Calculated properties

According to a mean-field microkinetic model on RPBE//rev-vdW-DF2 (worse than guessing on published processes), thermal ALD of Pt on Pt(111) from Pt(acac)2, then N2H4 (doses: 10 Pa for 2 s then 100 Pa for 10 s, with 5 s purges, acac: acetylacetonate) (remark: this model missed its lab check; the model has no sink for the precursor's carbon, so any that stays limits growth; no growth of Pt; that may be false, as this functional puts deposition too far uphill) has a net per-cycle Pt growth at 100 °C of 0.00 atoms/nm², a net per-cycle Pt growth at 200 °C of 0.00 atoms/nm², a net per-cycle Pt growth at 300 °C of 0.00 atoms/nm² and a net per-cycle Pt growth at 400 °C of 0.00 atoms/nm².